## monoclinic niobium diantimonide (001) grown on orthorhombic AlGaN$_{2}$(010) [wurtzite (10-10)], lattice match 2
r2SCAN+rVV10 results
remark: this method failed a lab check: work of separation
work of separation (WoS): 2.63 J/m^2

## In2BrCl (Pmc21)
HSE06 hybrid DFT results
HSE06 hole DOS mass: 0.80 mₑ
N$_{v}$*K* for holes (HSE06): 1.7
smallest principal hole effective mass (HSE06): 0.37 mₑ
largest eigenvalue of the HSE06 hole effective mass tensor: 3.34 mₑ
smallest HSE06 direct gap between the top two valence bands near the band edge: 0.35 eV
assured N$_{v}$*K* for holes (HSE06): 1.7

## hexagonal vanadium aluminum carbide (0001) grown on hexagonal boron nitride (0001), lattice match 2
r2SCAN+rVV10 results
remark: this method failed a lab check: work of separation
work of separation (WoS): 1.02 J/m^2

## Fm-3m NaCl(100) on P-4m2 CdZnTe2(001) [zincblende (100)]
r2SCAN+rVV10 results
work of separation (WoS): 0.219 J/m^2
minimum atom–atom distance between film and substrate: 2.58 Å
interfacial dipole: -1.06 eV

## tantalum diboride/gallium arsenide (001) interface
r2SCAN with HSE06 band edges results
remark: this method failed a lab check: a barrier's change between two contacts on one III–V crystal; this method failed a lab check: a barrier's change between two nitrides or other such compounds on Si or Ge
barrier height Φ$_{Bn}$: 0.556 eV
barrier height Φ$_{Bp}$: 0.669 eV

## Co$_{8}$N (No. 225)
r2SCAN meta-GGA results
volume: 10 Å³ per atom

## orthorhombic calcium sulfate (010) grown on ferroelectric orthorhombic hafnium oxide (100)
r2SCAN+rVV10 results
work of separation (WoS): 0.830 J/m^2
minimum atom–atom distance between film and substrate: 2.36 Å
interfacial dipole: -0.579 eV

## TiWC$_{2}$ (No. 194)
r2SCAN meta-GGA results
energy released upon reaction with solid Ni: 0.00 eV per Ni atom
mass of Ni taken up in step 1 relative to initial sample mass: 0.0 %

## sulfur(IV) oxide (No. 41)
r2SCAN+rVV10 results
heat of formation: -1.1 eV/atom

## MnFe4CoRh2 (P4mm)
r2SCAN meta-GGA results
ρ: 8.86 g cm⁻³
formation energy with respect to competing phases: 39 meV/atom
atomisation energy per atom: 4.90 eV/atom
total DOS at the Fermi energy: 0.33 per eV per atom

## cubic YMg(110) grown on cubic gallium nitride (110)
r2SCAN+rVV10 results
remark: this method failed a lab check: work of separation
work of separation (WoS): 2.71 J/m^2

## C40 niobium digermanide (10-10) grown on cubic aluminum arsenide (110)
r2SCAN+rVV10 results
minimum atom–atom distance between film and substrate: 2.47 Å
interfacial dipole: -0.887 eV